Calculated properties

formula  symmetry  system  functional  calculated bandgap energy [eV]
trigonal intermetallic Fe7GaAl4  P-3m1  (10-10)-oriented surface, 10.5 Å thin film  HISS  0.0
orthorhombic KLiCu2Cl4 (potassium lithium copper chloride)  I222  (001)-oriented surface, 4.0 Å thin film  r²SCAN  3.3
CsSmS2  R-3m  -  HSE  0.0
V4Rh  C2/m  -  HSE  0.0
intermetallic Zr5Ga3  -  film with its surfaces parallel to the (101) planes, approx. thickness 7 Å, In instead of the outermost Ga  HSE  0.0
Pd7SnP2  Fmmm  (110) surface, 5.9 Å film  HISS  0.0
strontium sulfide  -  film with its surfaces parallel to the (001) planes, approx. thickness 15 Å, Cd instead of the outermost Sr  HSEsol  1.2
Hf2ZnC (hafnium zinc carbide)  -  film with its surfaces parallel to the (10-10) planes, around 8 Å in thickness, indices relative to the ordered structure's axes, outermost Zn exchanged for Pb  LDA+SOC  0.0
SrTeO4  -  (100) film, about 8 Å thick, with S for the outermost O  HISS  0.4
orthorhombic Cd2HgS2Se  Cmc21  -  LDA  0.5
tetragonal ordered YGa0.2Al0.8  P4/mmm  (110)-oriented surface, 7.5 Å thin film  HSE12s  0.0
orthorhombic ordered Ag2Al0.5Ga0.5  Pmc21  -  r²SCAN  0.0